First-principles data

Crystal & System & Theory & Remark & C_Q (e²qQ/h) of ²H [MHz] & EFG asymmetry parameter η \\
\hline
a-InGaZnO$_4$ at a low density of 5.53 g/cm³ & H atom (neighbours Ga at 1.69 Å (which has 4 O), In at 1.99 Å (5 O); nearest O at 2.45 and 2.51 Å) at an O vacancy holding one H (charge -1; as H on metal; the missing O was bonded to 3 In and 1 Ga; nearest metals Ga at 2.0 Å, In at 2.2 Å, In at 2.3 Å, In at 2.7 Å and In at 3.0 Å) & HSE06 on r2SCAN geometries & such values missed their lab check, which had only other elements; a learned potential made the glass; metals trap two of the electrons, and in HSE06 such forms are almost never as stable as charge +1 & 0.044 & 0.72 \\